Relaxed structures from a DFT study of S on Zn's site at the perfect screw dislocation in ZnS (F-43m)

They can include metastable forms and reference structures, such as a clean host or a free molecule. Learned potentials proposed many of the starting structures, and made any amorphous part.

The defect in the dipole's cell (S289Zn287, charge +1, net moment 1 μB), relaxed in r2SCAN:
576
Lattice="20.1315 -18.6379 1.9058 19.5898 18.6379 -1.9058 0 0 15.2456" pbc="T T T"
Zn 13.947 9.63 -0.705
Zn 27.173 9.758 -0.73
S 13.949 11.965 -0.688
Zn 24.961 6.645 -0.602
S 18.359 8.903 -0.552
S 24.973 8.974 -0.588
S 22.771 5.847 -0.506
Zn 18.356 6.569 -0.517
Zn 20.554 9.7 -0.513
Zn 16.145 12.747 -0.491
S 20.549 12.032 -0.424
Zn 22.743 12.833 -0.446
S 16.114 15.079 -0.287
S 22.703 15.162 -0.234
Zn 18.302 15.89 -0.195
S 35.162 -0.473 0.144
S 1.907 -0.385 0.123
S 30.953 0.011 0.079
Zn 4.085 0.428 0.191
Zn 37.332 0.37 0.15
Zn 25.162 -2.672 0.314
Zn 11.924 -2.742 0.398
S 8.477 -0.348 0.397
S 4.037 2.75 0.43
S 29.636 -3.465 0.549
Zn 6.228 3.536 0.612
Zn 32.701 3.486 0.666
S 6.224 5.863 0.665
Zn 29.626 -5.806 0.77
S 32.719 5.813 0.788
Zn 8.432 6.603 0.889
Zn 10.625 9.704 0.947
S 30.519 2.774 0.987
Zn 9.793 -5.757 1.123
S 10.657 2.678 1.069
S 12.85 5.779 1.126
Zn 28.279 6.627 1.056
S 28.283 8.958 1.143
Zn 10.642 0.351 1.161
S 15.055 8.877 1.216
S 7.589 -6.547 1.305
Zn 31.825 -2.981 1.26
Zn 12.866 3.44 1.278
S 26.078 5.864 1.283
Zn 15.054 6.543 1.283
Zn 17.253 9.661 1.35
Zn 23.861 9.738 1.331
S 9.809 -3.427 1.354
Zn 26.071 3.536 1.368
S 19.469 5.809 1.396
Zn 21.661 6.608 1.399
S 21.667 8.94 1.386
S 17.247 11.995 1.418
S 23.862 12.07 1.438
S 17.283 2.677 1.46
S 23.886 2.74 1.518
Zn 19.472 3.478 1.522
Zn 19.441 12.791 1.492
Zn 5.299 -2.662 1.617
S 15.13 -0.46 1.578
S 31.911 -0.65 1.737
Zn 17.313 0.347 1.676
S 19.399 15.12 1.697
Zn 21.586 15.93 1.698
S 21.743 -0.39 1.777
S 28.386 -0.31 1.804
Zn 23.925 0.412 1.753
Zn 34.062 0.372 2.038
S 19.663 -3.513 2.071
Zn 15.256 -2.765 2.079
Zn 21.846 -2.71 2.1
S 5.178 -0.357 2.084
S 38.355 -0.428 2.055
Zn 0.814 0.392 2.055
S 17.582 -15.953 2.341
Zn 19.777 -15.145 2.301
S 17.515 -6.635 2.347
Zn 19.705 -5.839 2.292
S 13.084 -3.558 2.31
S 26.29 -3.461 2.252
Zn 28.454 -2.567 2.328
Zn 7.349 0.45 2.305
S 19.748 -12.82 2.417
Zn 21.945 -12.025 2.435
S 21.938 -9.696 2.423
Zn 17.526 -8.961 2.443
S 24.125 -6.576 2.368
Zn 15.336 -12.066 2.524
Zn 24.134 -8.908 2.495
Zn 13.104 -5.871 2.549
Zn 26.322 -5.792 2.482
S 33.842 2.648 2.495
S 7.338 2.767 2.53
S 15.326 -9.743 2.574
S 28.555 -9.698 2.685
S 30.748 -6.592 2.721
Zn 31.593 6.597 2.721
S 9.54 5.813 2.824
Zn 10.897 -8.911 2.864
Zn 9.542 3.477 2.93
Zn 29.333 3.51 2.879
S 29.383 5.848 2.943
S 11.735 8.913 2.881
S 10.9 -6.58 2.982
Zn 11.745 6.574 3.003
Zn 32.955 -5.902 3.104
Zn 13.943 9.653 3.101
Zn 27.175 9.756 3.071
S 13.94 11.988 3.114
Zn 6.471 -5.778 3.239
S 32.941 -3.559 3.241
S 11.812 -0.521 3.216
S 13.971 2.649 3.216
S 16.165 5.773 3.204
Zn 24.966 6.641 3.197
S 24.975 8.971 3.219
S 27.155 2.777 3.292
Zn 16.168 3.438 3.344
S 22.775 5.843 3.302
Zn 18.359 6.567 3.294
S 18.364 8.9 3.258
Zn 20.558 9.697 3.297
Zn 16.136 12.766 3.319
Zn 8.599 -2.617 3.408
Zn 13.987 0.308 3.435
S 20.587 2.711 3.441
Zn 22.773 3.513 3.413
S 20.555 12.029 3.384
Zn 22.748 12.83 3.363
S 6.428 -3.443 3.474
Zn 35.132 -2.779 3.528
Zn 27.122 0.446 3.531
S 16.094 15.096 3.526
S 18.439 -0.423 3.612
S 22.708 15.159 3.572
Zn 18.283 15.894 3.615
S 24.976 -0.375 3.71
Zn 20.62 0.383 3.655
S 1.897 -0.389 3.945
S 16.368 -3.546 4.003
S 22.959 -3.489 4.037
Zn 18.547 -2.741 3.954
S 35.016 -0.463 3.958
Zn 37.214 0.349 3.969
Zn 4.076 0.426 4.007
Zn 25.145 -2.688 4.105
S 20.874 -15.923 4.194
Zn 23.064 -15.119 4.247
S 20.812 -6.61 4.212
Zn 16.405 -5.867 4.249
Zn 11.925 -2.742 4.209
S 8.479 -0.348 4.206
S 4.034 2.748 4.244
Zn 16.46 -15.181 4.274
S 23.05 -12.791 4.343
Zn 18.637 -12.062 4.332
S 18.629 -9.733 4.346
Zn 20.825 -8.939 4.323
Zn 23.004 -5.816 4.252
S 16.436 -12.856 4.41
S 25.246 -9.675 4.417
S 14.214 -6.65 4.444
S 27.44 -6.568 4.418
S 29.63 -3.428 4.353
Zn 6.225 3.535 4.424
Zn 25.248 -12.006 4.462
Zn 14.214 -8.973 4.494
Zn 32.729 3.456 4.465
S 6.223 5.863 4.476
Zn 27.449 -8.907 4.564
Zn 29.633 -5.766 4.579
S 32.706 5.788 4.593
S 12.004 -9.712 4.74
Zn 8.431 6.605 4.7
S 30.462 2.83 4.8
Zn 10.625 9.712 4.754
Zn 9.794 -5.757 4.933
S 10.658 2.679 4.88
S 12.851 5.779 4.934
Zn 28.265 6.651 4.868
Zn 10.643 0.352 4.971
S 15.058 8.877 5.015
S 28.28 8.977 4.955
S 7.59 -6.549 5.112
Zn 31.775 -2.746 5.117
Zn 12.867 3.441 5.088
S 26.07 5.884 5.103
Zn 15.056 6.543 5.089
Zn 23.865 9.736 5.14
S 9.81 -3.427 5.164
Zn 30.176 0.646 5.202
Zn 26.04 3.563 5.188
S 19.473 5.806 5.207
Zn 21.665 6.605 5.208
S 21.671 8.937 5.197
Zn 17.254 9.663 5.155
S 17.252 11.997 5.217
S 23.865 12.068 5.249
S 17.287 2.675 5.272
S 23.869 2.747 5.338
Zn 19.477 3.475 5.334
Zn 19.446 12.792 5.297
Zn 5.303 -2.664 5.425
S 15.133 -0.46 5.39
S 28.179 -0.351 5.544
Zn 17.317 0.346 5.488
S 19.407 15.121 5.493
Zn 21.594 15.93 5.501
S 21.711 -0.395 5.597
Zn 23.875 0.424 5.582
S 19.654 -3.519 5.884
Zn 15.257 -2.764 5.89
Zn 21.836 -2.715 5.911
S 5.182 -0.359 5.892
S 38.303 -0.424 5.861
Zn 33.885 0.315 5.921
Zn 0.773 0.386 5.863
S 31.79 -0.605 6.002
Zn 19.759 -15.158 6.112
Zn 19.699 -5.844 6.104
S 13.085 -3.556 6.121
S 26.272 -3.46 6.068
Zn 7.351 0.45 6.114
S 17.562 -15.964 6.153
S 19.742 -12.83 6.229
Zn 21.939 -12.032 6.246
S 21.935 -9.702 6.235
S 17.51 -6.641 6.158
S 24.121 -6.58 6.18
Zn 28.454 -2.652 6.155
Zn 15.325 -12.079 6.333
Zn 17.52 -8.968 6.254
Zn 24.132 -8.912 6.306
Zn 26.318 -5.797 6.291
S 33.835 2.642 6.31
S 7.338 2.766 6.34
S 15.321 -9.753 6.384
Zn 13.105 -5.868 6.361
S 28.556 -9.695 6.496
S 30.75 -6.585 6.527
Zn 31.605 6.603 6.531
S 9.54 5.812 6.634
Zn 10.898 -8.904 6.676
Zn 9.541 3.476 6.74
Zn 29.304 3.61 6.729
S 11.737 8.909 6.686
S 10.901 -6.574 6.795
S 29.376 5.907 6.77
Zn 11.745 6.57 6.811
Zn 32.958 -5.88 6.914
Zn 13.949 9.635 6.905
Zn 27.174 9.762 6.889
S 13.961 11.966 6.905
Zn 6.474 -5.78 7.048
S 11.814 -0.52 7.027
S 13.973 2.649 7.026
S 16.166 5.772 7.012
Zn 24.961 6.651 7.022
S 24.974 8.979 7.037
S 32.936 -3.561 7.067
S 27.15 2.8 7.107
S 22.773 5.848 7.12
Zn 18.361 6.566 7.102
S 18.365 8.901 7.065
Zn 20.56 9.697 7.106
Zn 16.149 12.759 7.122
Zn 8.601 -2.618 7.218
Zn 13.989 0.308 7.246
Zn 16.17 3.438 7.154
Zn 22.768 3.519 7.24
S 20.556 12.03 7.192
Zn 22.75 12.83 7.172
S 6.43 -3.445 7.284
S 20.586 2.711 7.26
S 16.125 15.09 7.319
Zn 35.106 -2.771 7.353
S 18.435 -0.424 7.43
Zn 27.073 0.495 7.393
S 22.711 15.16 7.38
Zn 18.31 15.893 7.416
S 24.956 -0.371 7.526
Zn 20.614 0.385 7.484
S 1.898 -0.389 7.738
S 16.367 -3.546 7.816
Zn 18.546 -2.741 7.768
S 34.988 -0.455 7.824
Zn 37.183 0.348 7.795
Zn 4.077 0.426 7.81
S 22.952 -3.489 7.85
Zn 25.132 -2.688 7.923
S 20.863 -15.927 8.005
S 20.809 -6.612 8.023
Zn 11.926 -2.741 8.021
S 8.481 -0.349 8.016
Zn 16.447 -15.189 8.083
Zn 23.055 -15.124 8.057
Zn 18.632 -12.066 8.141
Zn 20.822 -8.941 8.133
Zn 16.405 -5.867 8.061
Zn 23 -5.818 8.063
S 4.033 2.748 8.052
S 16.431 -12.86 8.22
S 23.047 -12.795 8.154
S 18.627 -9.737 8.157
S 25.245 -9.675 8.228
S 27.444 -6.565 8.229
S 29.638 -3.426 8.178
Zn 6.224 3.534 8.233
Zn 25.244 -12.008 8.273
Zn 14.218 -8.971 8.304
S 14.215 -6.649 8.256
Zn 32.749 3.466 8.255
S 6.223 5.862 8.287
Zn 27.449 -8.907 8.374
Zn 29.643 -5.782 8.391
S 32.708 5.793 8.405
Zn 8.431 6.602 8.51
S 12.007 -9.707 8.55
S 30.482 2.814 8.573
Zn 10.63 9.696 8.563
Zn 9.795 -5.754 8.747
S 10.658 2.678 8.69
S 12.851 5.777 8.744
Zn 28.262 6.666 8.709
Zn 10.645 0.351 8.782
S 15.061 8.87 8.825
S 28.279 8.987 8.777
S 7.59 -6.544 8.927
Zn 31.776 -2.744 8.947
Zn 30.205 0.622 8.926
Zn 12.867 3.439 8.898
S 26.07 5.887 8.924
Zn 15.057 6.537 8.899
S 9.811 -3.425 8.977
Zn 26.048 3.567 9.031
S 19.47 5.809 9.02
Zn 21.661 6.61 9.025
S 21.667 8.942 9.011
Zn 17.256 9.658 8.964
Zn 23.862 9.74 8.957
S 17.257 11.993 9.026
S 17.285 2.677 9.086
S 23.862 12.072 9.063
Zn 19.449 12.791 9.107
Zn 5.306 -2.664 9.234
S 15.133 -0.459 9.203
S 23.878 2.749 9.159
Zn 19.475 3.478 9.15
S 28.197 -0.352 9.317
Zn 17.316 0.348 9.306
S 19.417 15.121 9.303
Zn 21.602 15.932 9.311
S 21.724 -0.391 9.42
Zn 23.891 0.427 9.423
S 38.342 -0.424 9.648
S 19.657 -3.517 9.697
Zn 15.258 -2.764 9.703
Zn 21.837 -2.712 9.729
S 5.184 -0.358 9.697
Zn 0.803 0.393 9.662
Zn 33.872 0.335 9.772
Zn 19.754 -15.159 9.923
Zn 19.7 -5.842 9.916
S 13.086 -3.556 9.933
S 26.267 -3.463 9.883
Zn 7.353 0.449 9.923
S 17.557 -15.963 9.965
S 19.739 -12.83 10.04
S 21.933 -9.702 10.046
S 17.512 -6.64 9.97
S 24.12 -6.58 9.991
Zn 28.437 -2.667 9.96
Zn 15.329 -12.078 10.143
Zn 21.936 -12.033 10.056
Zn 17.522 -8.967 10.065
Zn 24.13 -8.914 10.117
Zn 26.317 -5.805 10.102
S 31.699 -0.544 10.096
S 33.834 2.653 10.121
S 7.338 2.766 10.15
S 15.323 -9.752 10.196
Zn 13.106 -5.868 10.173
S 28.557 -9.698 10.306
S 30.762 -6.598 10.337
Zn 31.608 6.601 10.348
S 9.54 5.81 10.445
Zn 10.9 -8.904 10.489
S 11.737 8.903 10.499
S 10.902 -6.574 10.607
Zn 9.542 3.474 10.551
Zn 29.357 3.573 10.569
S 29.389 5.876 10.582
Zn 11.745 6.565 10.623
Zn 32.982 -5.924 10.693
Zn 13.952 9.623 10.714
Zn 27.171 9.765 10.71
S 13.962 11.956 10.712
S 32.999 -3.59 10.818
S 11.812 -0.52 10.839
S 13.97 2.649 10.838
S 16.162 5.774 10.826
Zn 24.96 6.649 10.843
Zn 6.472 -5.777 10.863
S 27.185 2.781 10.919
S 22.771 5.849 10.934
Zn 18.357 6.569 10.915
S 18.361 8.903 10.879
S 24.972 8.978 10.852
Zn 20.556 9.7 10.92
Zn 16.154 12.744 10.933
Zn 8.6 -2.617 11.031
Zn 16.166 3.44 10.967
S 20.552 12.033 11.008
Zn 22.746 12.833 10.987
S 6.428 -3.442 11.098
Zn 35.172 -2.785 11.148
Zn 13.987 0.308 11.058
S 20.588 2.714 11.073
Zn 22.772 3.52 11.06
S 16.141 15.078 11.131
S 18.442 -0.42 11.245
S 22.707 15.163 11.197
Zn 18.326 15.893 11.228
S 25.013 -0.366 11.347
Zn 20.623 0.387 11.306
Zn 27.152 0.471 11.256
S 1.913 -0.386 11.544
S 16.37 -3.545 11.628
Zn 18.548 -2.738 11.582
S 35.081 -0.459 11.588
Zn 4.089 0.428 11.619
Zn 37.27 0.365 11.576
S 22.962 -3.483 11.663
S 20.869 -15.923 11.813
S 20.813 -6.608 11.834
Zn 11.925 -2.741 11.833
Zn 25.144 -2.682 11.751
S 8.479 -0.348 11.828
Zn 16.453 -15.186 11.894
Zn 23.06 -15.121 11.867
Zn 20.824 -8.938 11.945
Zn 16.407 -5.866 11.872
Zn 23.004 -5.813 11.876
S 4.037 2.749 11.862
S 16.431 -12.858 12.033
S 23.047 -12.793 11.964
Zn 18.633 -12.063 11.953
S 18.628 -9.734 11.968
S 25.243 -9.677 12.039
S 27.439 -6.576 12.04
S 29.656 -3.472 11.989
Zn 6.227 3.534 12.045
Zn 25.245 -12.009 12.084
Zn 14.218 -8.971 12.115
S 14.216 -6.649 12.067
Zn 30.465 0.366 12.15
Zn 32.731 3.458 12.065
S 6.223 5.861 12.098
Zn 27.447 -8.918 12.186
Zn 29.64 -5.829 12.205
S 32.709 5.786 12.221
Zn 8.431 6.597 12.322
S 12.008 -9.71 12.362
S 30.526 2.674 12.363
Zn 10.627 9.682 12.379
S 10.657 2.678 12.502
Zn 28.269 6.645 12.52
Zn 9.794 -5.755 12.559
Zn 10.643 0.351 12.594
S 12.85 5.778 12.558
S 15.054 8.876 12.645
S 28.281 8.971 12.587
S 7.588 -6.542 12.742
Zn 31.832 -3.03 12.72
Zn 12.866 3.439 12.711
S 26.076 5.869 12.732
Zn 15.054 6.541 12.715
S 9.809 -3.425 12.79
Zn 26.073 3.543 12.845
S 19.467 5.811 12.832
Zn 21.658 6.611 12.837
S 21.664 8.943 12.823
Zn 17.253 9.658 12.781
Zn 23.859 9.742 12.769
S 17.249 11.993 12.847
S 17.283 2.679 12.896
S 23.859 12.073 12.876
Zn 19.443 12.791 12.924
Zn 5.303 -2.662 13.049
S 15.13 -0.459 13.014
S 23.89 2.745 12.967
Zn 19.471 3.48 12.96
S 28.412 -0.344 13.093
Zn 17.313 0.349 13.115
S 19.408 15.122 13.127
Zn 21.595 15.933 13.13
S 21.753 -0.386 13.231
Zn 23.933 0.422 13.248
S 19.664 -3.513 13.508
Zn 15.257 -2.764 13.514
Zn 21.846 -2.707 13.543
S 5.182 -0.357 13.513
S 38.374 -0.423 13.453
Zn 0.831 0.397 13.471
Zn 34.172 0.431 13.541
S 32.008 -0.606 13.601
Zn 19.768 -15.15 13.734
Zn 19.704 -5.839 13.728
S 13.085 -3.557 13.744
S 26.296 -3.453 13.689
Zn 7.352 0.449 13.737
S 17.57 -15.954 13.776
S 17.514 -6.637 13.781
S 24.127 -6.573 13.801
Zn 28.474 -2.649 13.777
S 19.745 -12.823 13.85
Zn 21.942 -12.026 13.868
S 21.937 -9.696 13.857
Zn 17.522 -8.965 13.876
Zn 24.134 -8.907 13.929
Zn 26.324 -5.794 13.916
S 33.853 2.686 13.942
Zn 15.327 -12.077 13.956
S 15.323 -9.751 14.007
Zn 13.105 -5.869 13.984
S 7.339 2.766 13.963
S 28.554 -9.704 14.118
S 30.757 -6.613 14.157
Zn 31.597 6.593 14.159
Zn 10.898 -8.908 14.3
S 9.54 5.81 14.259
S 11.735 8.905 14.318
S 10.901 -6.577 14.418
Zn 9.542 3.475 14.364
Zn 29.395 3.484 14.366
S 29.396 5.823 14.372
Zn 11.745 6.567 14.438
Zn 32.985 -5.984 14.521
S 33.009 -3.65 14.636
S 13.969 2.65 14.65
S 16.161 5.776 14.639
Zn 6.47 -5.776 14.677
S 11.81 -0.52 14.651
S 27.207 2.735 14.719
Zn 8.598 -2.617 14.844
Zn 16.165 3.441 14.778
S 6.426 -3.442 14.911
Zn 13.985 0.308 14.869
S 20.587 2.714 14.878
Zn 22.771 3.518 14.859
Zn 35.182 -2.797 14.951
S 18.44 -0.421 15.05
S 25.096 -0.359 15.142
Zn 20.62 0.386 15.101
Zn 27.317 0.418 15.116
S 16.37 -3.545 15.438
Zn 18.548 -2.739 15.391
S 22.976 -3.477 15.47
S 20.877 -15.92 15.624
S 20.819 -6.602 15.645
Zn 16.475 -15.16 15.711
Zn 23.067 -15.117 15.678
Zn 16.406 -5.866 15.683
Zn 23.011 -5.806 15.688
S 16.443 -12.84 15.845
S 23.05 -12.79 15.776
Zn 18.644 -12.052 15.764
S 18.634 -9.725 15.78
Zn 20.83 -8.931 15.756
S 27.434 -6.579 15.85
Zn 25.247 -12.008 15.896
S 25.243 -9.677 15.85
Zn 14.215 -8.974 15.927
S 14.215 -6.65 15.878
Zn 27.447 -8.917 15.998
S 12.006 -9.715 16.172
